Computed values

formula; space group; system; method; remark; result
Al₅Mo; R3̄c, No. 167; Nᵢ-V_Mo; DFT (r2SCAN); "not checked against measurements; probably only metastable against splitting into two defects"; "formation energy relative to that of N's most stable site (extreme Al-rich limit, where a native defect costs no energy) 0.64 eV; formation energy relative to that of N's most stable site (extreme Mo-rich limit, where a native defect costs no energy) 3.36 eV; formation energy relative to that of N's most stable site (chemical potentials midway between their two extremes) 2.00 eV"
AuAl; P21/m; rearranged defect that began as N on Au's site, begun on the 2e Au site whose nearest neighbor is Al at 2.59 Å, cell with β = 92°; DFT (PBEsol); "not checked against measurements; a lower pair with a displaced host atom isn't counted; a host atom left its site as it relaxed"; "formation energy relative to that of N's most stable site (extreme Au-rich limit, where a native defect costs no energy) 0.12 eV; formation energy relative to that of N's most stable site (extreme Al-rich limit, where a native defect costs no energy) 0.12 eV; formation energy relative to that of N's most stable site (chemical potentials midway between their two extremes) 0.12 eV"